First-principles data

GGA-PBEsol run on Ag segregant at the Ta-terminated Cu(111)/WC-type TaN(0001) coincidence interface, one solute atom per 0.66 nm², matched at 4:3 surface cells, rotated by 30°, TaN strained by -0.6% and -0.6% (remark: not checked against measurements; an idealized interface, with no sites tried inside the TaN) finished: segregation energy at the most stable site, relative to a substitutional site in bulk Cu (negative = favorable segregation) = -0.03 eV
HSE06-D3(BJ)//r2SCAN+rVV10 with a CCSD(T) cluster correction run on otherwise H-covered Si(001)-2×1, reaction GeH4(g) → GeH3* + H* (dissociative adsorption) at the two atoms of one dimer (bare Si and bare Si), 2.36 nm² cell (remark: r2SCAN+rVV10 missed its lab check on barriers) finished: ΔE‡ (from the adsorbed state) = 0.42 eV, saddle-point energy relative to the separated reactants = 0.15 eV, reverse activation barrier Ea(rev) = 2.66 eV, overall energy barrier (largest rise from any state to a later one) = 0.42 eV
r2SCAN+rVV10 run on coherent epitaxial Ti film on Rh(100) finished: coherency strain relative to fcc (100) with the same volume per atom (tensile positive) = -7.5 %
r2SCAN + T-matrix and Boltzmann transport run on beta-Ga₂O₃, As(O), threefold (two tetrahedral Ga neighbors) O site, charge -1, As relaxed off the site, no free-carrier scattering, averaged over directions (remark: this method missed its lab check on dopants that give free carriers; the defect's scattering is probably a little low) finished: phonon thermal conductivity at 300 K and a defect density of 1 × 10¹⁷ cm⁻³ = 18.7 W m⁻¹ K⁻¹, phonon heat conductivity for 1 × 10¹⁸ defects per cubic centimetre at 300 K = 18.6 W m⁻¹ K⁻¹, lattice thermal conductivity (LTC) with 1 × 10^19 defects/cm^3 at T = 300 K = 17.9 W m⁻¹ K⁻¹, lattice thermal conductivity κL (300 K, 1e20 defects/cm³) = 13.8 W m⁻¹ K⁻¹, kL (300 K, defect conc. 1e21 cm⁻³) = 6.91 W m⁻¹ K⁻¹
RPBE//r2SCAN+rVV10 run on fluorinated (1̄11) surface of monoclinic HfO₂ with 18.3 F atoms per nm², reaction Hf(Me2amd)2* + 2 F* → Hf vacancy + HfF2(Me2amd)2(g) (Me2amd = N,N'-dimethylacetamidinate) at a top Hf atom (originally bonded to already come out onto the surface, 6.3 Å from its site, and has 6 F), in a rebuilt form of the surface, 1.31 nm² cell (remark: not checked against measurements; includes a rearrangement of the surface; the surface has many rebuilt forms, and lower ones may exist; the surface is metastable, as it has a lower form) finished: desorption energy of the etching product = 0.80 eV
r2SCAN-D4//ωB97X-D3(BJ) run on gas-phase dissociative ionization e⁻ + Si(CH2tBu)Cl3 → Si(CH2tBu)Cl2 + Cl⁺ + 2 e⁻ (remark: not checked against measurements) finished: reaction threshold energy from thermochemistry at 0 K = 17.64 eV
HSE06 on r2SCAN+rVV10 geometries run on polar orthorhombic (Pca21) Hf0.5Zr0.5O2 with Ga on 12.5% of the cation sites and compensating vacancies on 3.12% of the O sites, (001) film at +2% biaxial strain, one quasi-random Hf14Zr14Ga4O62 cell (remark: not checked against measurements; the polar phase is strongly distorted) finished: theoretical bandgap (counting any defect levels) = 5.39 eV
ωB97M-V//ωB97X-D3(BJ) run on fragmentation of gas-phase Pt(C₂H₄)(CO)₃⁺ to CO⁺ and neutral Pt(C₂H₄)(CO)₂ (remark: not checked against measurements) finished: 0 K dissociation energy = 6.63 eV